* SnGeSi2 (I-42d): DFT (r2SCAN) ΔHf 0.10 eV atom⁻¹
* Zn2N (R-3m): DFT (r2SCAN) ΔHf 0.01 eV atom⁻¹
* CuPdO2 (Pmna): r2SCAN+U ΔHf -0.77 eV atom⁻¹
* GaAlBN3 (P2_1): DFT (r2SCAN) ΔHf -1.11 eV atom⁻¹
* SrAgNbO4 (Cmcm): DFT (r2SCAN) ΔHf -2.46 eV atom⁻¹
* LaNbSe4 (P-1): r2SCAN+rVV10 ΔHf -1.46 eV atom⁻¹
* Y8Si (C2/m): DFT (r2SCAN) ΔHf -0.19 eV atom⁻¹
* Zr5B4 (R-3m): DFT (r2SCAN) ΔHf -0.69 eV atom⁻¹
* CrSn3P4 (P1): r2SCAN+rVV10 ΔHf -0.15 eV atom⁻¹
* NiInO3 (P2_1/c): hybrid DFT (HSE06) ΔHf -1.28 eV atom⁻¹
* CaMnAl2O6 (C2/m): r2SCAN+U+rVV10 ΔHf -2.96 eV atom⁻¹
* ZnSbCl7 (C2/m): r2SCAN+rVV10 ΔHf -1.06 eV atom⁻¹